Relaxed structures from a DFT study of Mo on Al's site in In3AlAs4 (P-43m)

They can include metastable forms and reference structures, such as a clean host or a free molecule. Learned potentials proposed many of the starting structures, and made any amorphous part.

A periodic cell (Al5As24In18Mo, charge -3, net moment 4 μB), relaxed in DD-RSH-CAM:
48
Lattice="-5.9727 -5.9727 5.9727 -5.9727 5.9727 5.9727 -5.9727 0 -11.9455" pbc="T T T"
Mo -5.983 -0.004 -11.924
As -7.365 1.398 -7.447
Al -11.944 0.011 -5.971
Al -5.941 0.004 -6.015
In -8.951 2.945 -6.041
In -8.953 -2.96 -5.941
As -7.355 -1.384 -4.565
As -4.562 1.444 -4.589
As -10.464 -4.466 -4.486
As -10.519 1.429 -4.55
In -11.917 -2.951 -2.983
In -5.985 -2.953 -2.964
In -14.927 -0.06 -2.983
In -8.951 0.002 -3.004
In -2.986 0.053 -3.017
In -11.999 2.929 -2.967
As -7.395 1.462 -1.458
As -10.529 4.526 -1.453
As -10.521 -1.369 -1.397
As -4.508 -1.424 -1.438
As -13.409 1.386 -1.379
Al -5.965 0.011 -0.057
In -8.957 -2.951 -0.003
In -8.959 3.016 -0.006
Al -11.962 0.008 0.06
As -13.419 -1.432 1.433
As -7.395 -1.378 1.4
As -4.511 1.39 1.379
As -10.514 1.456 1.451
As -7.4 4.523 1.453
In -5.993 -2.962 2.982
In -11.923 -2.94 2.958
In -2.987 -0.057 2.979
In -14.941 0.046 3.002
In -8.96 0.003 3.007
In -5.916 2.933 2.965
As -7.448 -4.482 4.481
As -4.511 4.476 4.496
As -10.562 -1.382 4.568
As -4.566 -1.423 4.568
As -13.361 1.438 4.578
As -7.396 1.437 4.553
In -8.959 -2.972 5.926
Al -11.988 0.003 6.013
In -8.989 2.939 6.031
As -7.382 -1.426 7.372
As -10.558 1.386 7.445
As -7.453 4.451 7.454

A periodic cell (Al5As24In18Mo, charge -2, net moment 1 μB), relaxed in DD-RSH-CAM:
48
Lattice="-5.9727 -5.9727 5.9727 -5.9727 5.9727 5.9727 -5.9727 0 -11.9455" pbc="T T T"
As -7.381 1.418 -7.44
Al -5.961 0.007 -6
In -8.945 2.981 -6.038
In -8.993 -3.015 -5.935
As -10.579 -4.626 -4.622
As -7.405 -1.403 -4.57
As -4.537 1.435 -4.559
As -10.527 1.458 -4.559
In -11.891 -3.013 -3.04
In -5.997 -2.962 -2.99
In -8.976 0.018 -3.009
In -2.973 0.046 -2.963
In -11.997 2.996 -2.988
As -16.44 -1.403 -1.466
As -10.535 -1.404 -1.432
As -4.551 -1.43 -1.436
As -13.385 1.423 -1.416
As -7.399 1.435 -1.449
As -10.507 4.543 -1.447
In -8.966 -2.955 -0.01
Al -11.963 0.006 0.011
Al -5.971 0.006 -0.014
In -8.967 2.984 -0.008
As -13.381 -1.438 1.428
As -7.397 -1.412 1.422
As -10.531 1.436 1.439
As -4.547 1.43 1.406
As -7.427 4.541 1.433
As -1.511 -1.427 1.473
In -14.953 0.043 2.948
In -11.93 -2.967 2.978
In -6.027 -3.011 3.026
In -8.952 0.017 2.995
In -3.042 -0.022 3.012
In -5.931 3.005 2.983
As -13.392 1.435 4.543
As -7.404 1.459 4.548
As -7.34 -4.628 4.606
As -10.524 -1.402 4.555
As -4.579 -1.44 4.576
In -8.932 -3.018 5.912
Al -11.973 0.004 5.986
Al -5.983 0.003 5.97
In -8.996 2.974 6.02
Mo -5.989 5.829 5.98
As -7.379 -1.448 7.361
As -10.553 1.41 7.428
In -8.92 -0.031 8.921

A periodic cell (Al5As24In18Mo, charge -2, net moment 5 μB), relaxed in DD-RSH-CAM:
48
Lattice="-5.9727 -5.9727 5.9727 -5.9727 5.9727 5.9727 -5.9727 0 -11.9455" pbc="T T T"
As -7.379 1.388 -7.458
Al -5.955 0.005 -6.022
In -8.937 2.949 -6.045
In -8.963 -2.979 -5.935
As -7.376 -1.388 -4.563
As -10.526 1.448 -4.557
As -4.559 1.445 -4.589
As -10.476 -4.502 -4.504
In -11.902 -2.975 -2.994
In -5.99 -2.965 -2.979
In -14.916 -0.062 -2.989
In -8.977 0.014 -3.013
In -2.995 0.048 -3.004
In -12.009 2.953 -2.966
As -7.401 1.441 -1.46
As -10.509 4.525 -1.455
As -10.535 -1.379 -1.409
As -4.524 -1.439 -1.442
As -13.399 1.391 -1.386
In -8.966 -2.948 -0.007
Al -11.971 0.001 0.042
Al -5.963 0.002 -0.05
In -8.967 2.98 -0.008
As -13.407 -1.443 1.431
As -7.397 -1.381 1.398
As -10.531 1.442 1.448
As -4.532 1.394 1.375
As -7.423 4.522 1.442
In -11.941 -2.966 2.968
In -6.024 -2.974 2.981
In -3.016 -0.062 2.978
In -14.932 0.049 2.989
In -8.954 0.015 3
In -5.92 2.956 2.956
As -7.45 -4.503 4.489
As -7.404 1.448 4.545
As -4.491 4.469 4.48
As -10.554 -1.389 4.551
As -4.573 -1.44 4.564
As -13.371 1.445 4.579
In -8.965 -2.98 5.919
Al -11.978 0.003 6.011
Al -5.981 -0.003 5.969
In -8.998 2.946 6.028
Mo -5.987 5.928 5.975
As -7.385 -1.443 7.373
As -10.553 1.387 7.446
As -7.476 4.458 7.461

A periodic cell (Al5As24In18Mo, charge -1, net moment 2 μB), relaxed in DD-RSH-CAM:
48
Lattice="-5.9727 -5.9727 5.9727 -5.9727 5.9727 5.9727 -5.9727 0 -11.9455" pbc="T T T"
As -10.553 -1.446 -7.361
As -7.382 1.42 -7.43
In -8.954 -3.001 -5.96
Al -5.959 0.012 -5.989
In -8.935 2.985 -6.019
As -10.52 -4.589 -4.59
As -7.4 -1.403 -4.561
As -10.517 1.46 -4.555
As -4.537 1.442 -4.547
In -11.903 -3.01 -3.023
In -5.986 -2.965 -2.993
In -14.863 -0.011 -3.04
In -8.968 0.019 -3
In -2.993 0.012 -2.975
In -11.979 3.012 -3
As -16.402 -1.387 -1.477
As -10.524 -1.413 -1.435
As -4.554 -1.429 -1.425
As -13.363 1.429 -1.431
As -7.398 1.44 -1.439
As -10.508 4.547 -1.439
In -8.96 -2.961 -0.003
Al -11.946 0.01 0.003
Al -5.976 0.01 -0.002
In -8.96 2.991 -0.003
As -13.367 -1.432 1.424
As -7.396 -1.417 1.434
As -10.52 1.439 1.436
As -4.557 1.433 1.428
As -7.413 4.546 1.437
As -1.53 -1.402 1.488
In -11.931 -2.966 2.988
In -6.009 -3.009 3.018
In -14.926 0.01 2.971
In -8.95 0.019 2.996
In -3.059 -0.007 3.039
In -5.936 3.018 3
As -13.382 1.443 4.542
As -7.395 -4.589 4.584
As -10.52 -1.401 4.558
As -7.401 1.461 4.551
In -8.963 -3.002 5.95
Al -11.963 0.012 5.987
Al -5.977 0.014 5.974
In -8.989 2.981 6.011
Mo -5.98 5.866 5.98
As -7.368 -1.45 7.362
As -10.538 1.415 7.428

A periodic cell (Al5As24In18Mo, charge -1, net moment 4 μB), relaxed in DD-RSH-CAM:
48
Lattice="-5.9727 -5.9727 5.9727 -5.9727 5.9727 5.9727 -5.9727 0 -11.9455" pbc="T T T"
As -7.421 1.424 -7.424
Al -5.989 0.006 -6.012
In -8.948 3.018 -6.011
In -8.96 -3.027 -5.948
As -7.405 -1.415 -4.566
As -10.525 1.475 -4.558
As -4.588 1.456 -4.603
As -10.434 -4.586 -4.463
In -14.841 -0.024 -3.055
In -3.052 0.018 -3.059
In -11.907 -3.018 -2.995
In -5.985 -2.967 -2.987
In -8.974 0.021 -3.017
In -11.975 3.017 -2.981
As -7.402 1.434 -1.45
As -10.522 -1.404 -1.438
As -4.548 -1.419 -1.441
As -13.358 1.417 -1.426
As -10.505 4.543 -1.426
In -8.961 -2.953 -0.002
Al -11.943 0.005 0.016
Al -5.98 0.005 -0.015
In -8.961 2.976 -0.003
As -13.372 -1.421 1.439
As -7.398 -1.407 1.437
As -10.517 1.435 1.448
As -4.561 1.418 1.422
As -7.415 4.54 1.424
As -1.529 -1.404 1.528
In -11.934 -2.968 2.985
In -6.008 -3.019 2.991
In -8.946 0.021 3.014
In -5.943 3.017 2.978
In -14.866 0.018 3.054
In -3.081 -0.023 3.053
As -7.484 -4.586 4.459
As -4.596 -1.475 4.595
As -10.515 -1.413 4.564
As -13.332 1.457 4.601
As -7.394 1.475 4.556
In -8.959 -3.026 5.941
Al -11.934 0.006 6.011
Al -5.975 0.014 5.973
In -8.972 3.018 6.006
Mo -5.978 5.931 5.975
As -7.352 -1.476 7.35
As -10.498 1.423 7.421
As -10.423 -1.398 10.42

A periodic cell (Al5As24In18Mo, net moment 1 μB), relaxed in DD-RSH-CAM with forces of up to 0.10 eV/Å left:
48
Lattice="-5.9727 -5.9727 5.9727 -5.9727 5.9727 5.9727 -5.9727 0 -11.9455" pbc="T T T"
In -8.967 0.013 -8.947
As -7.388 1.436 -7.412
In -8.951 -2.974 -5.976
Al -5.968 0.006 -5.976
In -8.958 2.975 -5.98
As -10.52 -4.553 -4.55
As -7.4 -1.416 -4.547
As -10.511 1.422 -4.542
As -4.54 1.438 -4.544
In -11.934 -2.968 -2.986
In -5.975 -2.978 -2.993
In -8.953 0.004 -2.982
In -2.999 -0.014 -2.998
In -11.94 2.977 -2.985
As -10.512 -1.416 -1.421
As -4.547 -1.434 -1.428
As -13.378 1.431 -1.426
As -7.396 1.436 -1.431
As -10.516 4.545 -1.429
In -8.96 -2.984 -0.004
Al -11.95 0.005 0.005
Al -5.97 0.006 -0.005
Mo -0.008 0.006 0.006
In -8.959 2.986 -0.003
As -13.372 -1.437 1.426
As -7.407 -1.419 1.417
As -1.43 -1.427 1.425
As -10.521 1.437 1.428
As -4.542 1.434 1.426
As -7.403 4.544 1.426
In -11.942 -2.979 2.988
In -5.983 -2.968 2.981
In -14.919 -0.015 2.993
In -8.964 0.003 2.978
In -5.976 2.983 2.985
As -7.4 -4.552 4.547
As -10.52 -1.414 4.542
As -4.545 -1.425 4.545
As -13.379 1.438 4.538
As -7.408 1.423 4.538
In -8.97 -2.975 5.969
Al -11.953 0.005 5.973
Al -5.976 0.005 5.974
In -8.966 2.97 5.973
As -7.405 -1.425 7.401
As -10.533 1.432 7.411
In -8.953 0.013 8.946
As -10.527 -1.415 10.528

A periodic cell (Al5As24In18Mo, net moment 3 μB), relaxed in DD-RSH-CAM:
48
Lattice="-5.9727 -5.9727 5.9727 -5.9727 5.9727 5.9727 -5.9727 0 -11.9455" pbc="T T T"
As -10.553 -1.443 -7.36
As -7.385 1.412 -7.416
In -8.937 -2.985 -5.981
Al -5.957 0.005 -5.975
In -8.918 2.977 -5.985
As -10.506 -4.559 -4.576
As -7.4 -1.413 -4.553
As -10.518 1.459 -4.555
As -4.538 1.442 -4.545
In -14.848 0.011 -3.053
In -11.94 -3.003 -3.008
In -5.978 -2.977 -2.994
In -8.968 0.012 -2.996
In -3.002 0.001 -2.98
In -11.948 3.019 -2.997
As -16.358 -1.415 -1.507
As -10.522 -1.428 -1.443
As -4.563 -1.425 -1.426
As -13.354 1.441 -1.442
As -7.402 1.432 -1.435
As -10.504 4.554 -1.433
In -8.96 -2.972 -0.003
Al -11.939 0.009 -0.006
Al -5.983 0.007 0.006
In -8.958 2.987 -0.003
As -13.357 -1.426 1.424
As -7.398 -1.432 1.442
As -10.515 1.433 1.431
As -4.568 1.441 1.438
As -7.415 4.555 1.432
As -1.562 -1.412 1.508
In -11.939 -2.977 2.989
In -5.978 -3.004 3.007
In -14.919 -0.001 2.976
In -8.951 0.013 2.993
In -5.971 3.018 2.993
In -3.073 0.012 3.052
As -10.522 -1.408 4.55
As -13.383 1.442 4.54
As -7.419 -4.556 4.576
As -7.402 1.46 4.553
In -8.987 -2.981 5.976
Al -11.965 0.008 5.974
Al -5.975 0.02 5.973
In -8.999 2.979 5.982
Mo -5.975 5.858 5.971
As -7.369 -1.444 7.36
As -10.533 1.412 7.416
